At the PBEsol level, ZrMoN2 (P-3m1) (62% unlike-species pairs, P-3m1 ordering) shows a volumetric mass density of 8.210 g/cm3, an average distance from each atom to its closest neighbor of 2.212 Å, a cell parameter a of 5.900 Å and a lattice constant c of 5.776 Å. At the PBEsol level, HfNbAl6 (C2/m) shows a volumetric mass density of 5.524 g/cm3, an average distance from each atom to its closest neighbor of 2.720 Å, a cell parameter a of 9.534 Å, a unit cell dimension b of 3.862 Å, a lattice constant c of 7.741 Å and an interaxial angle β in the conventional cell of 114.0 °. At the LDA level, VTaSi2 (Pmmm) shows a volumetric mass density of 8.635 g/cm3, an average distance from each atom to its closest neighbor of 2.523 Å, a cell parameter a of 3.355 Å, a unit cell dimension b of 3.768 Å, a lattice constant c of 4.381 Å and a ⟨d⟩ from the Ta site to its 12 NNs of 2.724 Å. At the PBE level, TiSi2O6 (C222) (external pressure of 12 GPa) shows a volumetric mass density of 2.543 g/cm3 and an average distance from each atom to its closest neighbor of 1.625 Å. At the PBE level, K2MgF4 (I4/mmm) shows a volumetric mass density of 2.732 g/cm3, an average distance from each atom to its closest neighbor of 2.206 Å, a cell parameter a of 4.034 Å, a lattice constant c of 13.34 Å and a ⟨d⟩ from the Mg site to its 6 NNs of 2.021 Å. Measurements on it find a density of 2.88 g/cm³ (pycnometry) and a = 3.98, c = 13.179 Å (K2NiF4 type). According to LDA, Sr3SnTi2O9 (P-3m1) has a volumetric mass density of 5.740 g/cm3, an average distance from each atom to its closest neighbor of 2.092 Å, a cell parameter a of 5.530 Å, a lattice constant c of 6.786 Å and a ⟨d⟩ from the Sn site to its 6 NNs of 2.013 Å. According to PBEsol, GeSiC2 (P63mc) has a volumetric mass density of 4.631 g/cm3 and an average distance from each atom to its closest neighbor of 1.908 Å. At the PBEsol level, LiScO2 (Pnma) shows a volumetric mass density of 3.021 g/cm3, an average distance from each atom to its closest neighbor of 1.996 Å, a cell parameter a of 6.172 Å, a unit cell dimension b of 4.183 Å, a lattice constant c of 7.146 Å and a ⟨d⟩ from the Sc site to its 4 NNs of 2.035 Å. According to PBE+D3(BJ), Hg2Au2O5 (P-3m1) has a volumetric mass density of 11.93 g/cm3, an average distance from each atom to its closest neighbor of 2.260 Å, a cell parameter a of 3.410 Å, a lattice constant c of 12.10 Å and a ⟨d⟩ from the Hg site to its 6 NNs of 2.518 Å. According to PBEsol, FeF2 (ferrous fluoride) (P42/mnm) (remark: not the ground state) has a volumetric mass density of 4.427 g/cm3, an average distance from each atom to its closest neighbor of 2.013 Å, a cell parameter a of 4.996 Å, a lattice constant c of 2.821 Å and a ⟨d⟩ from the Fe site to its 6 NNs of 2.053 Å. When FeF2 (P42/mnm) is measured, the density is 4.28 g/cm³ (rutile) and a = 4.7 Å (tP6). According to PBEsol, CsAgO (Cmcm) (remark: doubtful) has a volumetric mass density of 4.875 g/cm3 and a unit cell dimension b of 11.11 Å. Measurements on CsAgO (KAgO type, I-4) find a density of 5.26 g/cm³ (X-ray density). At the PBEsol level, Sn2GeC (P-4m2) shows a volumetric mass density of 6.180 g/cm3, an average distance from each atom to its closest neighbor of 2.350 Å, a cell parameter a of 3.909 Å, a lattice constant c of 5.664 Å and a ⟨d⟩ from the C site to its 4 NNs of 2.279 Å. At the PBE+D3(BJ) level, ReSeTe (P-6m2) shows a volumetric mass density of 10.05 g/cm3, an average distance from each atom to its closest neighbor of 2.613 Å, a cell parameter a of 3.402 Å, a lattice constant c of 12.95 Å and a ⟨d⟩ from the Re site to its 6 NNs of 2.613 Å. According to PBE, Pt2Hg2O7 (Fd-3m) has a volumetric mass density of 10.98 g/cm3, an average distance from each atom to its closest neighbor of 2.055 Å, a cell parameter a of 10.30 Å and a ⟨d⟩ from the Pt site to its 6 NNs of 1.989 Å. At the PBEsol level, La4Fe3O10 (I4/mmm) shows a volumetric mass density of 7.253 g/cm3, an average distance from each atom to its closest neighbor of 2.079 Å, a cell parameter a of 3.790 Å, a lattice constant c of 28.15 Å and a ⟨d⟩ from the Fe site to its 6 NNs of 1.944 Å. At the rVV10 level, Pb2SeCTe5 (P3m1) shows a volumetric mass density of 6.977 g/cm3, an average distance from each atom to its closest neighbor of 2.936 Å, a cell parameter a of 4.230 Å and a lattice constant c of 17.56 Å. According to PBE, SrPbCrNbO6 (F-43m) (-1.5% biaxial strain parallel to (001)) has a volumetric mass density of 7.180 g/cm3, an average distance from each atom to its closest neighbor of 2.129 Å, a shortest Pb–X distance (X in the first shell) of 2.774 Å, a maximum first-shell Pb–neighbour separation r_max of 2.810 Å and a (001) out-of-plane strain of 1.084 %. According to r²SCAN, Co3In2Bi2 (C2/m) has a volumetric mass density of 9.956 g/cm3, an average distance from each atom to its closest neighbor of 2.543 Å, a cell parameter a of 12.82 Å, a unit cell dimension b of 4.071 Å, a lattice constant c of 5.489 Å and an interaxial angle β in the conventional cell of 106.2 °. At the PBEsol level, ZnGeN2 (zinc germanium nitride) (P3m1) shows a volumetric mass density of 5.983 g/cm3, an average distance from each atom to its closest neighbor of 1.873 Å, a cell parameter a of 3.172 Å, a lattice constant c of 5.289 Å and a mean distance between the Ge site and its first-shell neighbors of 1.780 Å. At the PBEsol level, Al4Sb3Bi (Pmm2) shows a volumetric mass density of 4.726 g/cm3, an average distance from each atom to its closest neighbor of 2.680 Å, a cell parameter a of 4.392 Å, a unit cell dimension b of 8.787 Å, a lattice constant c of 6.211 Å and a ⟨d⟩ from the Al site to its 4 NNs of 2.690 Å. According to PBE+D3(BJ), AlBAs2 (P-3m1) has a volumetric mass density of 4.465 g/cm3, an average distance from each atom to its closest neighbor of 2.173 Å, a cell parameter a of 3.408 Å and a ⟨d⟩ from the As site to its 3 NNs of 2.261 Å. According to PBE, TiTa2NbO8 (Cmm2) has a volumetric mass density of 7.458 g/cm3, an average distance from each atom to its closest neighbor of 1.990 Å, a cell parameter a of 6.788 Å, a unit cell dimension b of 6.869 Å, a lattice constant c of 6.023 Å and a ⟨d⟩ from the Ta site to its 6 NNs of 2.035 Å. At the r²SCAN level, Cs2PbSnBr6 (Fm-3m) (+1.6% [001] uniaxial strain) shows a volumetric mass density of 4.319 g/cm3, an average distance from each atom to its closest neighbor of 3.171 Å, a shortest Cs–X distance (X in the first shell) of 4.151 Å, a maximum first-shell Cs–neighbour separation r_max of 4.188 Å and an average lateral strain of -0.197 %. At the rVV10 level, SnCd3Se2Te2 (Pm) shows a volumetric mass density of 6.492 g/cm3, an average distance from each atom to its closest neighbor of 2.918 Å, a cell parameter a of 4.280 Å, a unit cell dimension b of 4.285 Å, a lattice constant c of 12.12 Å and an interaxial angle β in the conventional cell of 90.01 °. At the PBE level, Sn3Si2GeSe12 (P1) shows a volumetric mass density of 4.330 g/cm3, an average distance from each atom to its closest neighbor of 2.410 Å, a cell parameter a of 6.261 Å, a unit cell dimension b of 7.477 Å, a lattice constant c of 11.74 Å and a mean distance between the Se site and its first-shell neighbors of 2.442 Å. At the PBE level, La2Au4AgAl (R-3m) shows a volumetric mass density of 10.98 g/cm3, an average distance from each atom to its closest neighbor of 2.853 Å, a cell parameter a of 5.159 Å, a lattice constant c of 23.64 Å and a ⟨d⟩ from the Al site to its 2 NNs of 2.632 Å. According to PBE+D3(BJ), Hf2S2SeTe (P3m1) has a volumetric mass density of 7.345 g/cm3, an average distance from each atom to its closest neighbor of 2.653 Å, a cell parameter a of 3.580 Å, a lattice constant c of 12.78 Å and a ⟨d⟩ from the Hf site to its 6 NNs of 2.677 Å. According to PBE, spinel magnesium gallate (Fd-3m) (-1% biaxial strain parallel to (001)) has a volumetric mass density of 5.043 g/cm3, an average distance from each atom to its closest neighbor of 1.993 Å, a shortest Ga–X distance (X in the first shell) of 2.014 Å, a maximum first-shell Ga–neighbour separation r_max of 2.037 Å and a (001) out-of-plane strain of 1.200 %. Measurements on unstrained MgGa2O4 (spinel, Fd-3m) find a density of 5.317 g/cm³ (single crystal, X-ray density). At the r2SCAN+rVV10 level, WTa3SeTe7 (Pm) shows a volumetric mass density of 9.060 g/cm3, an average distance from each atom to its closest neighbor of 2.754 Å, a cell parameter a of 6.520 Å, a unit cell dimension b of 3.519 Å, a lattice constant c of 13.57 Å and an interaxial angle β in the conventional cell of 90.51 °. According to PBEsol, CsRbGa2BrCl5 (Imm2) has a volumetric mass density of 3.630 g/cm3, an average distance from each atom to its closest neighbor of 2.697 Å, a cell parameter a of 7.275 Å, a unit cell dimension b of 7.316 Å, a lattice constant c of 10.57 Å and a ⟨d⟩ from the Ga site to its 6 NNs of 2.601 Å. At the PBE level, zinc-blende BP (F-43m) shows a volumetric mass density of 2.953 g/cm3, an average distance from each atom to its closest neighbor of 1.969 Å, a cell parameter a of 4.546 Å and a ⟨d⟩ from the P site to its 4 NNs of 1.969 Å. As measured, BP (F-43m) has a density of 2.97 g/cm³ (sphalerite, theoretical (X-ray) density) and a = 4.54 Å (cubic). At the PBEsol level, Hf2TiO6 (Immm) shows a volumetric mass density of 9.080 g/cm3, an average distance from each atom to its closest neighbor of 2.113 Å, a cell parameter a of 3.526 Å, a unit cell dimension b of 4.962 Å, a lattice constant c of 10.47 Å and a ⟨d⟩ from the Ti site to its 8 NNs of 2.109 Å.